DFT results

VTaC2 (space group P4mm, no. 99) by PET-OMAD-S (machine-learned potential) → mean atomic volume 10.0 Å³/atom
CsNaMg2SbAs (space group Imm2, no. 44) by PET-MAD-S 1.6 (machine-learned potential) → mean atomic volume 31.5 Å³/atom
Ti3Ru (space group Cmcm, no. 63) by SCAN → mean atomic volume 15.4 Å³/atom
In3PO7 (space group R3m, no. 160) by DFT (LDA) → mean atomic volume 13.6 Å³/atom